{"compound": "α-cristobalite SiO2(101) with 4.9 single silanols per nm²", "system": "etch step (*O)2(*S)SiF + H2O(g) → (*O)(*S)SiF(OH) + *OH (H2O breaking the Si-O back bond; S in place of one of the site's O neighbours), 1.63 nm² cell", "method": "RPBE//r2SCAN+rVV10", "remark": "not checked against measurements", "pre-reaction adsorption energy, negative for a bound state [eV]": -0.32, "reaction energy relative to the separated reactants [eV]": 0.82, "reaction energy from the separated reactants to the product, at the best site found [eV]": 0.24}
{"compound": "Si(111) surface with each topmost Si atom bonded to one H atom", "system": "etch step (*Si)SiF3 + HCl(g) → *SiH + SiClF3(g) (HCl breaking the last Si-Si back bond), 1.15 nm² slab model", "method": "rev-vdW-DF2//r2SCAN+rVV10", "remark": "not checked against measurements", "pre-reaction adsorption energy (negative = favorable) [eV]": -0.18, "E_rxn (non-interacting products minus non-interacting reactants) [eV]": -0.54, "reaction energy ΔEr (free reactants to adsorbed products, desorption excluded) [eV]": -0.73, "energy required to desorb the volatile reaction product [eV]": 0.19}
{"compound": "H/Si(001)-(2×1) with one subsurface Ge atom under the active site", "system": "reaction PH3(g) + H* → PH2* + H2(g) (exchange with a surface group; the two bonds swap partners) at a surface Si atom, lateral cell area of 2.36 nm²", "method": "ωB97M-V//r2SCAN+rVV10 with a CCSD(T) cluster correction", "remark": "not checked against measurements", "adsorption energy prior to reaction, negative for binding [eV]": -0.28, "reaction energy with both reactants and products at infinite separation [eV]": -0.24, "E(adsorbed products) − E(separated reactants), before desorption [eV]": -0.28, "E_des (product) [eV]": 0.04}
{"compound": "Cl-covered Ge(111)", "system": "reaction SiH4(g) + Cl* → H* + SiH3Cl(g) (exchange with a surface group; the two bonds swap partners) at a surface Ge atom, 1.25 nm² cell", "method": "r2SCAN+rVV10", "remark": "not checked against measurements", "adsorption energy prior to reaction, negative for binding [eV]": -0.13, "reaction energy with both reactants and products at infinite separation [eV]": -0.26, "E(adsorbed products) − E(separated reactants), before desorption [eV]": -0.47, "E_des (product) [eV]": 0.22}